Simulation summary

According to DFT (LDA), AlIrCoTi in Pmmm, orthorhombic has a net magnetization of 0.1 Bohr magnetons per atom.